Simulation summary

According to r2SCAN, a Zn atom (bonded to 3 O; 3.21 Å from the defect) at an O vacancy holding one H (charge +1; as H on metal; the missing O was bonded to 2 Ga and 1 Zn; nearest metals Zn at 2.2 Å, Ga at 2.2 Å, Ga at 2.4 Å, Zn at 2.8 Å and Ga at 3.2 Å) in InGaZnO4 with an amorphous structure (remark: not checked against measurements; a learned potential made the glass; without the cell's charged background, about 0.2 eV higher per unit of positive charge; with the core hole its sign may differ) has an initial-state contribution to the Zn 1s binding energy shift from the average over Zn atoms in the defect-free film of 0.89 eV and a ΔEB(Zn 1s, initial state) with respect to the same site in the defect-free cell of 0.09 eV.